Ga5N3P2 [R3m]
functional: rMS-RPBEl
electronic DOS in a window of about ±0.2 eV centered on the Fermi energy: 0.045 states/eV per atom

C1 Ir1 V2 [R3m], -0.5% [11$\bar{2}$0] uniaxial strain
functional: LDA
electronic DOS in a window of about ±0.2 eV centered on the Fermi energy: 0.621 states/eV per atom
average v$_F$: 3.008 10⁵ m/s

In1 Sb2 Zn2 [P$\bar{3}$m1]
functional: LDA
electronic DOS in a window of about ±0.2 eV centered on the Fermi energy: 0.298 states/eV per atom

Ca3Mg3Ga2 [P-62m]
functional: HSE06
electronic DOS in a window of about ±0.2 eV centered on the Fermi energy: 0.541 states/eV per atom

Zn4GaSn [Pmmm]
functional: LDA
electronic DOS in a window of about ±0.2 eV centered on the Fermi energy: 0.331 states/eV per atom

B6 Nb2 Y1 [P6/mmm]
functional: PBEsol+SOC
electronic DOS in a window of about ±0.2 eV centered on the Fermi energy: 0.239 states/eV per atom

fcc Cu, -1% [001] uniaxial strain
functional: PBEsol
electronic DOS in a window of about ±0.2 eV centered on the Fermi energy: 0.298 states/eV per atom
average v$_F$: 10.87 10⁵ m/s
polarization-averaged intraband plasma energy: 9.096 eV
ab-plane unscreened plasma frequency: 9.097 eV
intraband plasma frequency ω$_p$ (E ∥ c): 9.095 eV
directionally averaged resistivity–mean free path product: 6.496 10⁻¹⁶ Ω m²
measured: unstrained Cu (Fm-3m): plasma energy = 8.76 eV (Drude fit to optical data), plasma energy = 9.3 eV (optical constants)

VNb2 [I4/mmm]
functional: LDA
electronic DOS in a window of about ±0.2 eV centered on the Fermi energy: 1.589 states/eV per atom
average v$_F$: 3.854 10⁵ m/s

V5 Zn1 [Cmmm]
functional: HSE06
electronic DOS in a window of about ±0.2 eV centered on the Fermi energy: 0.592 states/eV per atom

Ni5 Ti1 [Cmmm]
functional: AM05
electronic DOS in a window of about ±0.2 eV centered on the Fermi energy: 1.049 states/eV per atom

Cu1 Ru2 [R32]
functional: HSE06
electronic DOS in a window of about ±0.2 eV centered on the Fermi energy: 0.903 states/eV per atom

Al2 Cu1 Ru3 [P3m1], with the lattice vectors of Ag$_3$CuAl$_2$
functional: AM05
electronic DOS in a window of about ±0.2 eV centered on the Fermi energy: 0.963 states/eV per atom

Au1 Pt2 Sc3 [P4/mmm]
functional: revTPSS
electronic DOS in a window of about ±0.2 eV centered on the Fermi energy: 0.628 states/eV per atom

As1 Bi2 Sc4 Te1 [Cmmm]
functional: PBEsol
electronic DOS in a window of about ±0.2 eV centered on the Fermi energy: 0.394 states/eV per atom

In2B3AsBi4 [R3m]
functional: r2SCAN
electronic DOS in a window of about ±0.2 eV centered on the Fermi energy: 0.345 states/eV per atom

O6 Pb1 Pt1 Sb1 [P312]
functional: r2SCAN+rVV10
electronic DOS in a window of about ±0.2 eV centered on the Fermi energy: 0.318 states/eV per atom

Ag1 Hf2 W1 [P4/mmm]
functional: r2SCAN-L
electronic DOS in a window of about ±0.2 eV centered on the Fermi energy: 0.799 states/eV per atom
average v$_F$: 4.001 10⁵ m/s

Be5 Cu1 [F$\bar{4}$3m], with the lattice vectors of Be$_5$Pd
functional: TPSS
electronic DOS in a window of about ±0.2 eV centered on the Fermi energy: 0.162 states/eV per atom

As1 Ga1 In1 N1 [Pmn2$_1$], -3% equibiaxial strain in (001), other strain components zero
functional: MS1
electronic DOS in a window of about ±0.2 eV centered on the Fermi energy: 0.018 states/eV per atom
ΔE vs. the undeformed cell: 22.60 meV per atom
average in-plane stress (σ$_{xx}$ + σ$_{yy}$)/2 (tensile > 0): -6.711 GPa

FeAgNi [I4mm]
functional: LDA (VWN)
electronic DOS in a window of about ±0.2 eV centered on the Fermi energy: 0.988 states/eV per atom
average v$_F$: 2.969 10⁵ m/s
spin polarization near E$_F$: -66.94 %
largest single-site spin moment (m$_{max}$): 2.597 Bohr magnetons

ZrTa2Ru [P4mm]
functional: r2SCAN+SOC
electronic DOS in a window of about ±0.2 eV centered on the Fermi energy: 0.672 states/eV per atom
average v$_F$: 5.158 10⁵ m/s

1T-TiS2 [P-3m1], +3.38% shear strain between [11-20] and [1-100]
functional: r2SCAN+D3(BJ)-ATM
electronic DOS in a window of about ±0.2 eV centered on the Fermi energy: 0.069 states/eV per atom
ΔE vs. the undeformed cell: 4.221 meV per atom
shearing stress: 2.069 GPa

C2 Ga1 Nb4 P1 [P$\bar{6}$m2]
functional: optB88-vdW
electronic DOS in a window of about ±0.2 eV centered on the Fermi energy: 0.386 states/eV per atom

Ba4 Cu1 [Pm$\bar{3}$m]
functional: HSE06
electronic DOS in a window of about ±0.2 eV centered on the Fermi energy: 0.773 states/eV per atom
G$_{Hill}$: 7.17 GPa
Hill Young's modulus E$_H$: 17.83 GPa
elastic constant C$_{11}$: 20.56 GPa
elastic constant C$_{12}$: 7.05 GPa
elastic constant C$_{44}$: 7.47 GPa